{"formula": "anti-K2NiF4-type K4OBr2", "xc": "DFT (PBEsol)", "calculated band gap [eV]": 0.99}
{"formula": "orthorhombic In3AlMo2Sc", "sg": "Cmmm", "case": "Cmmm ordering, 25% unlike pairs", "xc": "r2SCAN+D3(BJ)", "calculated band gap [eV]": 0.00}